{"compound": "tetragonal Rh2HfAl", "space_group": "No. 123", "method": "r2SCAN", "N(E_F) [per eV per atom]": 0.41}
{"compound": "rhombohedral La6WO12", "space_group": "No. 148", "method": "r2SCAN", "C15 [GPa]": -1.6}
{"compound": "orthorhombic CuNi2SeS2", "space_group": "No. 36", "method": "r2SCAN", "magnitude of the S quadrupole coupling constant [MHz]": 4.27, "highest-frequency S NQR line [MHz]": 2.18}
{"compound": "monoclinic Tl3BiPu2S6", "space_group": "No. 12", "method": "r²SCAN+rVV10", "NN Pu–S separation [Å]": 2.80, "NN Bi–S separation [Å]": 2.83, "NN Tl–S separation [Å]": 3.19}
{"compound": "orthorhombic Ba5Bi4", "space_group": "No. 64", "method": "r²SCAN+rVV10", "5p-projected electron count per Ba site in the occupied bands": 6.0, "band center ε_5p − E_VBM of occupied Ba states [eV]": -13.91, "6s-projected electron count per Bi site in the occupied bands": 1.8, "band center ε_6s − E_VBM of occupied Bi states [eV]": -10.00, "6p-projected electron count per Bi site in the occupied bands": 4.7, "band center ε_6p − E_VBM of occupied Bi states [eV]": -1.45}
{"compound": "Pd2Cu2Au5", "space_group": "P-1", "method": "r2SCAN", "enthalpy of formation [eV per atom]": -0.08}
{"compound": "orthorhombic NaUO2(BO3)", "space_group": "No. 57", "method": "r²SCAN + spin-orbit coupling", "VB spin splitting [meV]": 0.00, "valence-band spin-splitting constant [eV Å]": 0.00, "SOC-induced conduction-band spin splitting [meV]": 0.00, "k-linear conduction-band spin-splitting coefficient [eV Å]": 0.00}
{"compound": "FeRuPt14", "space_group": "Amm2", "method": "r2SCAN", "NN Fe–Pt separation [Å]": 2.71, "NN Ru–Pt separation [Å]": 2.72, "nearest-neighbour spacing d(Pt–Pt) [Å]": 2.73}